Computed values

Y₃Ge₅(010) (Fdd2)/TiAl₃(112) (I4/mmm); r2SCAN+rVV10; work of separation: 1.87 J m⁻²; shortest interfacial contact distance: 2.61 angstrom; contact potential difference: -0.393 eV
two-layer SnI₂ slab; r2SCAN+rVV10; work of separation: 0.185 J m⁻²; shear-mode force constant per unit area: 8.79 GPa/nm; interlayer distance between facing atomic planes: 3.33 angstrom